First-principles data

compound, system, method, remark, result
ZnSe (F-43m) with Na on 3.12% of the Zn sites (6.9×10²⁰ cm⁻³), "periodic array of neutral dopants, at the undoped r2SCAN lattice, no spin-orbit coupling", r2SCAN meta-GGA, not checked against measurements, free-hole count per dopant 1
c-Ge (Fd-3m) containing 1.4×10²¹ Be atoms per cm³ on lattice sites (3.12 at.%), "periodic array of neutral dopants, at the undoped r2SCAN lattice, no spin-orbit coupling, conduction band edge taken at L", r2SCAN meta-GGA, not checked against measurements, free-hole count per dopant 2
AlSb (F-43m) with Mg replacing 3.12% of the Al atoms (5.4×10²⁰ cm⁻³), "periodic array of neutral dopants, at the undoped r2SCAN+rVV10 lattice, no spin-orbit coupling", r2SCAN meta-GGA, not checked against measurements, free-hole count per dopant 1
AlSb (F-43m) with Mg replacing 1.56% of the Al atoms (2.7×10²⁰ cm⁻³), "periodic array of neutral dopants, at the undoped r2SCAN+rVV10 lattice, no spin-orbit coupling", r2SCAN meta-GGA, not checked against measurements, free-hole count per dopant 1
2H-MoTe2 (P63/mmc) with a substitutional Ta_Mo density of 2.6×10²⁰ cm⁻³ (2% of the Mo sublattice), "bulk layered crystal, periodic array of neutral dopants, at the undoped r2SCAN+rVV10 lattice, no spin-orbit coupling", r²SCAN on r²SCAN+rVV10 geometries, not checked against measurements, free-hole count per dopant 1
"HfS2, P-3m1 phase, with 2.08% of S replaced by N (6.2 × 10^20 cm^-3)", "bulk layered crystal, periodic array of neutral dopants, at the undoped r2SCAN+rVV10 lattice, no spin-orbit coupling", HSE06 on r²SCAN+rVV10 geometries, not checked against measurements, free-hole count per dopant 1; theoretical bandgap of the undoped material 1.854 eV
"0.781 at.% Be-substituted Si (Fd-3m, impurity density 3.9×10²⁰ cm⁻³)", "periodic array of neutral dopants, at the undoped r2SCAN lattice, no spin-orbit coupling", r2SCAN meta-GGA, not checked against measurements, free-hole count per dopant 2
"Be-doped GaSb (F-43m, 6.25% of Ga sites substituted, 1.1×10²¹ cm⁻³)", "periodic array of neutral dopants, at the undoped r2SCAN+rVV10 lattice, no spin-orbit coupling", TASK on r²SCAN geometries, not checked against measurements, free-hole count per dopant 1
"Zn-doped AlAs (F-43m, 6.25% of Al sites substituted, 1.4×10²¹ cm⁻³)", "periodic array of neutral dopants, at the undoped r2SCAN lattice, no spin-orbit coupling", r2SCAN meta-GGA, not checked against measurements, free-hole count per dopant 1
"GaAlAs2:C (P-4m2, 6.25% of As sites, [C] = 1.4×10²¹ cm⁻³)", "ordered alloy, periodic array of neutral dopants, at the undoped r2SCAN lattice, no spin-orbit coupling", r2SCAN meta-GGA, not checked against measurements, free-hole count per dopant 1
SiGe (F-43m) with Be on 3.12% of the Si sites (7.3×10²⁰ cm⁻³), "ordered alloy, periodic array of neutral dopants, at the undoped r2SCAN lattice, no spin-orbit coupling", LAK on r²SCAN geometries, not checked against measurements, free-hole count per dopant 2
CdTe (F-43m) with Na replacing 3.12% of the Cd atoms (4.5×10²⁰ cm⁻³), "periodic array of neutral dopants, at the undoped r2SCAN+rVV10 lattice, no spin-orbit coupling", TASK on r²SCAN geometries, not checked against measurements, free-hole count per dopant 1
2H-MoSe2 (P63/mmc) with V on 4.17% of the Mo sites (6.7×10²⁰ cm⁻³), "bulk layered crystal, periodic array of neutral dopants, at the undoped r2SCAN+rVV10 lattice, no spin-orbit coupling", LAK on r²SCAN+rVV10 geometries, not checked against measurements, free-hole count per dopant 1
InSb (F-43m) with Si on 6.25% of the Sb sites (9.0×10²⁰ cm⁻³), "periodic array of neutral dopants, at the undoped r2SCAN+rVV10 lattice, no spin-orbit coupling", TASK on r²SCAN geometries, not checked against measurements, free-hole count per dopant 1
heavily Be-doped 4H-SiC (P6_3mc) with 2.78% substitution on the Si sublattice (1.3×10²¹ cm⁻³), "periodic array of neutral dopants, site beside 4 C (hexagonal), at the undoped r2SCAN lattice, site symmetry 3m, no spin-orbit coupling", LAK on r²SCAN geometries, "not checked against measurements; another form is close in energy, and other methods may prefer it; one dopant per cell can't show mixed charge states", free-hole count per dopant 2